compound & space group & system & theory & remark & result \\
\hline
gas-phase reaction SiCl$_2$(OCH$_3$)$_2$ + CH$_3$OH → SiCl(OCH$_3$)$_3$ + HCl & - & - & ωB97M-V//ωB97X-D3(BJ) & - & κ$_{Eck}$ at 100 °C for the highest-lying TS 1; κ$_{Eck}$ at 200 °C for the highest-lying TS 1; κ$_{Eck}$ at 300 °C for the highest-lying TS 1; κ$_{Eck}$ at 400 °C for the highest-lying TS 1 \\
gaseous Mo(OH)3Cl & - & - & PW6B95-D3(BJ)//ωB97X-D3(BJ) & the singlet is spin-contaminated, so the true gap may be twice this & E$_S$ − E$_T$ 35.1 kJ/mol \\
third intermediate in the aqueous cleavage of the Ge-O bond of GeF3-OSi(OH)3 (a cluster model of a silicate of Ge) by water & - & 3 further explicit waters, in pure water, associative path; at this point: adduct & B3LYP-D4/C-PCM & - & interatomic distance r(Ge-O) for the bond to the departing group 2.020 Å \\
β-Si$_3$N$_4$(0001) with respective NH$_2$ and NH surface densities of 6.0 and 6.0 nm⁻² & - & reaction Si-N-H* + AlMe3 → Si-N-AlMe2* + CH4 (next cycle's ligand exchange; following N-H* + SiCl4 → N-SiCl3* + HCl and then N-SiCl3* + NH3 → N-SiCl2(NH2)* + HCl and then N-SiCl2(NH2)* + NH3 → N-SiCl(NH2)2* + HCl and then N-SiCl(NH2)2* + NH3 → N-Si(NH2)3* + HCl; the grafted Si is bonded to one NH of the surface), 1.50 nm² cell & r²SCAN+rVV10 & charges from the smooth valence density & AIM charge of the reacting N atom in the transition structure -1.83 e; AIM charge of the reacting H atom in the transition structure 0.34 e; AIM charge of the reacting Al atom in the transition structure 2.32 e; AIM charge of the reacting C atom in the transition structure -0.54 e \\
α-cristobalite SiO2(101) with 4.9 single silanols per nm² & - & reaction Al-O-H* + SiH(NMe2)3 → Al-O-SiH(NMe2)2* + HNMe2 (next cycle's ligand exchange; following O-H* + AlMe3 → O-AlMe2* + CH4 and then O-AlMe2* + H2O → O-AlMe(OH)* + CH4 and then O-AlMe(OH)* + H2O → O-Al(OH)2* + CH4; the grafted Al is bonded to one O and one OH of the surface), 1.63 nm² cell & r²SCAN+rVV10 & the saddle covers only part of the step; the starting surface has a lower form & out-of-plane dipole moment change per cell from the starting surface to the transition state (outward positive) 0.20 e Å \\
polar Pca2_1 ZrO$_2$(001) slab between the Ti faces of two TiN(111) electrodes shorted together & - & 8 cation planes thick, rock-salt TiN strained to fit the film, abrupt single-domain model, polarization counted from cubic fluorite, with 1 O added for each outermost cation at its top interface, polarized away from the top interface & RPBE on r²SCAN+rVV10 geometries & not checked against measurements; a band edge is near the Fermi level in r2SCAN+rVV10, so carriers may spill into the film in the reference capacitor; electrons in the film probably pin an interface's barrier in the reference capacitor & change in electron barrier height at the top interface relative to the stoichiometric interface 0.44 eV \\
amorphous In-Ga-Zn oxide (In:Ga:Zn = 2:1:2) & - & Zn atom (bonded to 4 O; 2.36 Å from the defect) at an O vacancy holding two H (charge 0; as two H on metals; the missing O was bonded to 3 In and 1 Zn; nearest metals In at 2.0 Å, Zn at 2.1 Å, In at 2.2 Å, In at 2.3 Å and Zn at 3.6 Å) & LAK on r²SCAN geometries & such values missed their lab check; a learned potential made the glass & nuclear quadrupole coupling constant C_Q of ⁶⁷Zn -23.1 MHz \\
decomposition of SiH$_2$Br$_2$* to SiHBr$_2$* and H* on the Sc/Si-terminated (010) surface of ScSi indexed with c < a < b & - & - & harmonic transition-state theory on r²SCAN+rVV10//rev-vdW-DF2 & the same calculation in rev-vdW-DF2 missed its lab check on barriers; it probably has a faster way to split; further bonds break past the saddle & log10 of the fraction of gas-phase collisions with the surface that lead to reaction at 300 °C 0.0 \\
AlP:Si (F-43m, N_Si = 3.8×10²⁰ cm⁻³, 1.56% of Al sites) & - & periodic array of neutral dopants, at the undoped r2SCAN lattice, no spin-orbit coupling & HSE06 on r²SCAN geometries & not checked against measurements & doping-induced valence band edge shift (aligned at the host cores) -0.012 eV; Bloch spectral weight of the VB edge 98 %; Si-projected weight of the valence-band edge 0.1 %; E$_C$(doped) − E$_C$(undoped) with the host cores aligned -0.051 eV; Bloch spectral weight of the CB edge 98 %; proportion of the CBM wavefunction residing on Si 2.2 % \\
monoclinic HfO2 & P21/c & Mg on Hf's site next to Zr on Hf's site, charge -1, spin 1/2, about C1 symmetry & HSE & this charge is never the stable one & total spin population on the Hf atoms -0.03 electrons; total spin population on the Mg atoms 0.00 electrons; total spin population on the O atoms 1.03 electrons; total spin population on the Zr atoms 0.00 electrons \\
O vacancy near the interface of nitrided SiO2 on 4H-SiC(11-20) & - & 0.6 Å into the amorphous SiO2 from interface 1, at a site bonded to 2 Si & r²SCAN & one site in one model; shallow levels aren't counted & q (stable for all E$_F$ in the 4H-SiC gap) 0.00 e \\
single O atom inserted into amorphous Ti$_{38}$B$_{25}$N$_{37}$ & - & in one cell, at the most stable site, with nearby atoms Ti 1.93, Ti 2.04, Ti 2.08 Å away, without zero-point energy & PBEsol on rescaled r²SCAN geometries & not checked against measurements; a most stable site has a host atom moved to another place, and a lower one may have been missed; a learned potential made the glass & ΔE$_{sol}$ per atom from triplet O$_2$(g) at the lowest-energy site -4.79 eV \\
magnesium and tantalum co-doped zinc blende GaN, 8.33 at.% Mg and 4.17 at.% Ta on the cation sublattice & - & stress-free, one quasi-random Ga42Mg4Ta2N48 cell & r²SCAN & not checked against measurements & unit-cell dimension a 4.532 Å \\
gaseous Zr(OMe)4(OH2) & - & name: aquatetramethoxozirconium & binary-encounter-Bethe (BEB) theory on G0W0 levels//ωB97X-D3(BJ) & not checked against measurements & electron collisional ionisation rate coefficient in a Maxwellian plasma with kT_e = 2 eV 6e-16 m³/s; electron collisional ionisation rate coefficient in a Maxwellian plasma with kT_e = 3 eV 5e-15 m³/s; electron collisional ionisation rate coefficient in a Maxwellian plasma with kT_e = 5 eV 3.3e-14 m³/s; electron collisional ionisation rate coefficient in a Maxwellian plasma with kT_e = 10 eV 1.8e-13 m³/s \\
perovskite NaTaO3 & - & (110) film at 0% biaxial strain, space group P-1 & r²SCAN+rVV10 & not checked against measurements & Ta effective coordination number 6; maximum displacement of tantalum atoms from their ideal sites 0.00 Å; maximum displacement of oxygen atoms from their ideal sites 0.43 Å \\
TS of the addition reaction OsO$_4$(g) + N$_2$H$_4$(g) → OsO$_3$(NH$_2$NH)(OH)(g) & - & singlet path & ωB97X-D3(BJ) & - & imaginary frequency ν‡ (absolute value) 1215 1/cm; Hirshfeld charge of the first reactant fragment -0.13 e \\
SiHCl$_3$* → SiHCl$_2$* + Cl* on Co/Si-terminated CoSi(100) with 1.9 EtCp/nm² preadsorbed & - & 1.56 nm² cell & r²SCAN+rVV10//rev-vdW-DF2 & the same calculation in rev-vdW-DF2 missed its lab check on clean surfaces' barriers; any barrier to entering the layer is left out; DFT didn't follow the whole path; the slab's lower magnetic state isn't used & saddle-point energy with respect to the gaseous reactant -0.40 eV \\
gaseous SiH(NHtBu) & - & name: (tert-butylamido)hydridosilicon & binary-encounter-Bethe (BEB) theory on G0W0 levels//ωB97X-D3(BJ) & not checked against measurements & electron kinetic energy at the ionisation cross-section peak (E$_{peak}$) 68 eV \\
Ir(111) (clean surface) & - & ordered monolayer of the alcohol C8H18O (R-OH → RO* + ½ H2, R = octyl), 4.49 molecules per nm², 2 per cell & rev-vdW-DF2 & - & n(gauche) for the tail bonds 0 per cell; mean molecule–substrate bond count 1 per molecule; mean bond length between adsorbate O and surface Ir 1.98 Å \\
gas-phase reaction SiHCl(NH$_2$)$_2$ + NH$_3$ → SiH(NH$_2$)$_3$ + HCl & - & - & r²SCAN-D4//ωB97X-D3(BJ) & - & ΔH of reaction at 298 K 46.4 kJ/mol \\
amorphous In-Ga-Zn-O (In:Ga:Zn = 3:2:1) & - & O atom (bonded to 2 In and 1 Ga at 1.85 to 2.20 Å), defect-free, quenched sample 7 & r²SCAN & such values missed their lab check; a learned potential made the glass & oxygen-17 quadrupolar coupling C_Q -3.79 MHz; asymmetry parameter of the nuclear quadrupole interaction 0.78 \\
pristine α-Al$_2$O$_3$(0001) & - & band of the antisymmetric N-C stretch of CH3 bonded to N (the lower in wavenumber of 2 such; one mode per cell) at the reacting site after the step SiMe2(NMe2)2 → SiMe2(NMe2)* + NMe2*, 1.4 nm² cell & GGA-PBEsol & not checked against measurements; other bonds also changed, which the equation doesn't show; the product may have lower forms; rough, from few k-points & in-plane IR intensity per cell (x + y) 21 km/mol \\
the gas-phase reaction Rh(C5Me5)(cod) → Rh(cod) + C5Me5 & - & cod: 1,5-cyclooctadiene & a collision-limit estimate on ωB97M(2)//PBE0-D3(BJ) & not checked against measurements; far from the other functionals & log10 of the upper-bound first-order rate constant (s⁻¹) in the high-pressure limit at 200 °C -27.7; log10 of the upper-bound first-order rate constant (s⁻¹) in the high-pressure limit at 300 °C -19.3; log10 of the upper-bound first-order rate constant (s⁻¹) in the high-pressure limit at 400 °C -13.4 \\
reaction cyclo[C(CH)CCCHCH]* → cyclo[CCCCHCH]* + CH* on Al-terminated D023-ZrAl3(110) & - & - & RPBE//rev-vdW-DF2 & not checked against measurements & reaction energy for separately adsorbed reactants and products 0.61 eV \\
zinc-blende CdS & F-43m & vanadium (V, which isn't a vacancy) on Cd's site, with the pure elements as reservoirs & HSE & a hybrid suits this metal reservoir poorly; not checked against measurements & midgap formation energy -1.36 eV; equilibrium charge state for a mid-gap Fermi level 1 e; formation energy in the +1 charge state with the Fermi level at the valence band maximum -2.41 eV; formation energy in the 0 charge state with the Fermi level at the valence band maximum -0.64 eV \\
amorphous La2Si2O7 & - & reaction La-O + HBr → La-Br + H-O of one molecule with one La-O bond, at one 2.64 Å bond picked as typical, with the attacked La bonded to 8 O, and the leaving O to 1 Si and 3 La at angles of 94°, 98° and 113° to the bond & rev-vdW-DF2 on r²SCAN+rVV10 geometries & the same calculation in r2SCAN+rVV10 missed its lab check on reaction energies; a learned potential made the glass; other bonds change too; the search is unsure in glasses with a metal; the molecule falls apart with no barrier; the attacked bond doesn't fully break & product-state energy with the free molecule plus empty glass as the zero of energy (negative = more stable) 0.23 eV \\
amorphous Ga-Zn-O with Ga:Zn = 1:1 & - & O atom (bonded to 3 Ga; 2.49 Å from the defect) at an O vacancy with one H 2.4 Å away (charge -1; as H on metal; the missing O was bonded to 1 Ga and 2 Zn; the metals nearest to the vacant site are Ga at 1.4 Å, Zn at 1.6 Å, Zn at 1.7 Å, Ga at 3.3 Å and Ga at 3.4 Å) & HSE06 on r²SCAN geometries & such values missed their lab check; a learned potential made the glass; metals trap two of the electrons & oxygen-17 quadrupolar coupling C_Q 5.67 MHz \\
amorphous Ga-Zn-O with Ga:Zn = 2:1 & - & O atom (neighbours Ga at 1.83 Å (which has 4 O), Ga at 1.84 Å (4 O), Zn at 1.94 Å (4 O); 2.24 Å from the defect) at an O vacancy holding one H (charge +1; as H on metal; the missing O was bonded to 2 Ga and 1 Zn; nearest metals Ga at 1.6 Å, Zn at 2.4 Å, Ga at 2.4 Å, Ga at 3.1 Å and Ga at 3.1 Å) & r²SCAN & not checked against measurements; a learned potential made the glass; without the cell's charged background, about 0.2 eV higher per unit of positive charge; with the core hole its sign may differ & O 1s binding energy shift without final-state effects, relative to the O average in the defect-free film 0.31 eV; ΔE$_B$(O 1s, initial state) with respect to the same site in the defect-free cell 0.46 eV \\
a free-standing (100) film of 6 cation layers cut from polar orthorhombic (Pca21) Hf0.5Zr0.5O2 & - & polar axis c, Hf and Zr in alternate planes, 1×2 cell, bare, doped with 1 Be for Hf and 1 O vacancy per 51 Å² cell, dopants in the outermost cation layer at the face with the lower vacuum level before doping & one-shot HSE06 on r²SCAN+rVV10 orbitals and geometries & not checked against measurements & ΔE$_{sol}$ per Be, B4 BeO → m-HfO$_2$ 0.224 eV per Be \\
low-density amorphous structure of InGaZnO$_4$ at 5.53 grams per cubic centimetre & - & Zn atom (bonded to 4 O; 3.34 Å from the defect) at interstitial H (charge -1; as H on metal; nearest metals Ga at 1.5 Å, Ga at 2.7 Å, Ga at 2.8 Å, Ga at 3.2 Å and Zn at 3.3 Å) & LAK on r²SCAN geometries & such values missed their lab check; a learned potential made the glass; usually not the lowest form at this charge; includes a lasting rearrangement of the glass & nuclear quadrupole coupling constant C_Q of ⁶⁷Zn -20.3 MHz \\
bare Pt(111) & - & ordered monolayer of the phosphonic acid C2H7O3P (R-PO(OH)2 → RPO3H* + ½ H2, R = ethyl), 3.75 molecules per nm², 1 per cell & optB88-vdW on rev-vdW-DF2 geometries & not checked against measurements & ΔE$_{rxn}$ per molecule (vs uncoated surface + gas, negative if favourable) -1.15 eV \\
bare diamond(100), with symmetric dimers (2×1) & - & C atom (bonded to 3 H and C; C-C 1.49 Å) of intact adsorbed acetylacetone (enol), coverage 0.99 per nm² & PBEsol ΔSCF on r²SCAN+rVV10 geometries & at best metastable, as a reacted form is lower & C 1s BE (vs. E$_{vac}$ of the adsorbate-free surface, one-point calibration to experiment) 290.35 eV; E$_B$(C 1s) − E$_B$(substrate C 1s) -0.71 eV \\